Compound  System  Method  Remark  Result
indium gallium oxide (amorphous, 3 In per 1 Ga)  O atom (bonded to 2 In and 1 Ga; 3.09 Å from the defect) at an O vacancy holding one H (charge -1; as H on metal; the missing O was bonded to 3 In and 1 Ga; nearest metals Ga at 1.6 Å, In at 2.3 Å, In at 2.6 Å, In at 3.0 Å and In at 3.6 Å)  LAK on r²SCAN geometries  such values missed their lab check; a learned potential made the glass; it may ionize in a larger cell; metals trap two of the electrons, and in HSE06 such forms are almost never as stable as charge +1  quadrupole coupling C_Q of ¹⁷O 4.63 MHz
Ru4 cluster adsorbed on monolayer MoSe₂  lowest-energy isomer identified, without surface reaction  r²SCAN+rVV10  this method missed its lab check  binding energy per atom against isolated adatoms (positive if bound) 1.16 eV; energy to detach one atom as an isolated adatom 2.30 eV; energy per atom relative to the bulk metal 3.06 eV; binding energy per atom against free atoms (positive if bound) 3.61 eV
amorphous InGa₃Zn₂O₈ with an amorphous HfO₂ overlayer  In atom (bonded to 5 O at 2.04 to 2.27 Å; 2.3 Å from the defect's centre; 3.4 Å into the amorphous InGa3Zn2O8 from the interface) at an O vacancy (charge +2; 4.1 Å into the amorphous InGa3Zn2O8 from the interface) in a stack  r²SCAN ΔSCF on HSE06 geometries  atoms' shifts narrowly missed their lab check; one small model of the interface; includes a wider rearrangement of the stack; atoms move off their sites  core-level In 3d binding-energy shift (relative to the mean line inside the amorphous InGa3Zn2O8 without the defect) 0.89 eV
rhombohedral perovskite LaAlO₃  strontium atom occupying a lanthanum lattice site adjacent to a silicon atom occupying an aluminum lattice site, charge state 0, C1 symmetry  PBEsol at r²SCAN's lattice  -  mean distance from Si to 6 O neighbours (for the defect's Si) 1.819 Å
isolated neutral Ga–Au diatomic system  lowest-lying state found, central collision (b = 0), energy in the centre-of-mass frame  scalar-relativistic ωB97M-V  not checked against measurements  distance of closest approach (at 1000 eV) 0.673 Å; distance of closest approach (at 3000 eV) 0.497 Å
β-Si3N4(0001) with 6.0 NH2 and 6.0 NH per nm²  reaction N-AlEt2* + NH3 → N-AlEt(NH2)* + C2H6 (co-reactant's ligand exchange; following N-H* + AlEt3 → N-AlEt2* + C2H6; the grafted Al is bonded to one N and two NH2 of the surface), 1.50 nm² cell  HSE06-D3(BJ)//r²SCAN+rVV10  r2SCAN+rVV10 missed its lab check on barriers; a higher saddle may lie on the way; a lower path may exist  activation barrier (from the adsorbed state) 1.66 eV; transition-state energy (relative to the separated reactants) 1.32 eV; reverse barrier (from the adsorbed products) 2.52 eV
hydroxylated monoclinic HfO₂(1̄11) surface (2.3 terminal OH/nm², 2.3 bridging OH/nm²)  surface O atom (bonded to H and 2 Hf; 0.3 Å below the adsorbate-free surface's top heavy atom) beside intact adsorbed NMe3, adsorbed at an areal density of 0.76/nm²  r²SCAN+rVV10  -  bond length O-H 0.96 Å; shortest bond length O-Hf 2.21 Å; longest bond length O-Hf 2.30 Å
pristine GaN (101̄0) facet  Cl atom (in Cl2MoO2; bonded to Mo) of reacted MoO2Cl2 (split into ClMoO2 (on Ga and N) and Cl (on Ga)), adsorbed at an areal density of 1.01/nm²  PBEsol ΔSCF on r²SCAN+rVV10 geometries  its lab check passed, but had no case like this; other products may be lower; less sure, as electrons probably drifted into a level that the hole pulls down  core-level Cl 2p3/2 binding energy (from the vacuum level of the adsorbate-free surface, calibrated to one measured line) 204.12 eV
butanal adsorbed on TiN(111), with a full layer of NH in the places of the next N  coverage 1.08 per nm², intact  r²SCAN+rVV10  an idealized termination  deformation energy of the surface 0.02 eV; deformation energy of the adsorbate 0.00 eV; interaction energy of the deformed adsorbate and surface -0.52 eV; nonlocal dispersion term of the adsorption energy -0.33 eV
an O vacancy in amorphous In-Ga-Zn oxide (In:Ga:Zn = 2:1:1)  -  DFT-HSE06  a learned potential made the glass; not checked against measurements  standard deviation over samples of the long-range migration barrier from the deepest site (charge +2) 0.20 eV
gas-phase dissociative ionization e⁻ + Ir(EtCp)2 → Ir(EtCp)⁺ + EtCp + 2 e⁻  -  ωB97M-V//ωB97X-D3(BJ)  not checked against measurements  thermochemical threshold energy at 0 K 10.83 eV
Cu in place of one Si atom 2.5 Å below the Si-terminated tetragonal WSi2(112) surface  -  rev-vdW-DF2  -  height of Cu above the clean surface's top atoms -2.51 Å; displacement of Cu from the lattice site 0.04 Å; distance from Cu to the nearest Si 2.33 Å; distance from Cu to the nearest W 2.64 Å; Bader charge of Cu -0.21 e; largest displacement of a host atom 0.40 Å
OH-covered a-SiO₂ with 4.1 OH sites per nm²  reaction O-H* + WF6 → O-WF5* + HF (first ligand exchange), 1.45 nm² supercell  r²SCAN+rVV10  one patch of a glass that a learned potential made  highest occupied level of the slab (before the step, relative to vacuum) -8.14 eV; lowest unoccupied level of the slab (before the step, relative to vacuum) -1.94 eV; highest occupied level of the slab (after the step, with any gaseous product gone, relative to vacuum) -8.42 eV; lowest unoccupied level of the slab (after the step, with any gaseous product gone, relative to vacuum) -5.43 eV
amorphous AlF₃  reaction Al* + F* + HBr(g) → AlBr* + HF(g) at a top Al atom (originally bonded to 5 F), 1.39 nm² surface cell  HSE06-D3(BJ)//r²SCAN+rVV10  not checked against measurements; one site of one small amorphous model  reaction energy of the ligand's uptake 0.24 eV
α-Al₂O₃  interstitial ruthenium atom, most stable configuration of each charge state  DFT-r2SCAN  not checked against measurements  transition level above valence band (+2/+1) 4.57 eV; pressure coefficient of the transition level's height above the valence band (+2/+1) 4 meV/GPa; pressure coefficient of the transition level's depth below the conduction band (+2/+1) 46 meV/GPa
wet-etch step in which HF(aq) and H₃O⁺(aq) together cleave the B-O bond of B(OH)₂-OSi(OH)₃ (model cluster for borosilicate glass)  associative route in 1 M pre-associated etchant with 3 extra explicit solvent waters  ωB97M-V/SMD//B3LYP-D4  this method missed its lab check  Gibbs energy of the reactant complex relative to the separated reactants (25 °C) 26.8 kJ/mol; Gibbs energy of the first transition state relative to the separated reactants (B-F forms and H transfer, 25 °C) 46.7 kJ/mol; Gibbs energy of the first intermediate relative to the separated reactants (adduct, 25 °C) 16.4 kJ/mol; Gibbs energy of the second intermediate relative to the separated reactants (adduct, 25 °C) 4.5 kJ/mol; Gibbs energy of the third transition state relative to the separated reactants (B-O breaks and 2 H transfers, 25 °C) 42.5 kJ/mol; Gibbs energy of the product complex relative to the separated reactants (25 °C) 22.4 kJ/mol